{"compound": "CuInHfS4", "space_group": "Imma", "system": "at a temperature of 300 K", "method": "DFT-r2SCAN", "median mean free path of heat-carrying phonons [nm]": 98, "median v_g (heat carriers) [km s⁻¹]": 2.4, "median relaxation time of heat-carrying phonons [ps]": 36}